r2SCAN+rVV10 predicts that Pd incorporated on the Ru sublattice (Pd_Ru) (next to 8 Al and 2 Co) in tetragonal Al₈CoCuRu₂ [P4/mmm] (on 1 of 8 sublattice sites) has a substitution energy of 0.5 eV.

LDA gives an atomically thin sheet of monoclinic SSeSn [Pm] (thickness 1 layer) a cleavage energy of 0.2 J/m2.

PET-OMat-S (machine-learned potential) predicts that hexagonal HfMoN₂ [P6̄m2] has a shear modulus (Hill average) of 124.9 GPa, a Young's modulus (Hill average) of 327.2 GPa, an elastic constant C11 of 439.6 GPa, an elastic constant C12 of 185.3 GPa, an elastic constant C13 of 208.2 GPa and an elastic constant C33 of 505.2 GPa.

GGA-PBE gives RbSnI3 [Pm-3m] a lattice constant a of 6.257 Å, a density of 3.964 g/cm³, a mean distance to the nearest neighbour of 3.388 Å and a mean distance from Rb to its 12 nearest neighbours of 4.425 Å.

TPSS predicts that the (100) surface plane of tetragonal Cd₂Se₃Zn [I4̄m2] (6.4-Å-thick slab) has an ionization energy of 5.6 eV.

PET-OMat-S (machine-learned potential) gives ZrNb3B8 [P6/mmm] a formation energy of -0.8 eV/atom.

PBE+D3(BJ) gives Mg substituting for In (next to 1 P and 3 Sb) in In3PSb2 [P3m1] (1 in 12) (remark: doubtful: the cell isn't fully relaxed) a substitution energy of 0.0 eV.

GGA-PBE predicts that the (101̄0) surface plane of trigonal Al₆CuPt₂ [P3̄m1] (7.2-Å-thick slab) has a mean distance to the nearest neighbour of 2.477 Å, a distance between the film's outermost nuclei of 5.835 Å and a shortest distance between two atoms of 2.432 Å.